Q: What does HSE06+D3 give for InSiSe3 (P-31m)?
A: The calculated E_g is 1.64 eV.

Task: estimate the hybrid DFT (HSE06) result for BiKO₂ (C2/c, No. 15).
Answer: calculated E_g 2.71 eV

Q: What does DFT (r2SCAN) give for SnTi₃C₄ (Pm3̄m, No. 221)?
A: The calculated E_g is 0.00 eV.

Q: What does hybrid DFT (HSE06) give for yttrium sesquitelluride (Y₂Te₃) (Fddd, No. 70)?
A: The calculated E_g is 1.29 eV.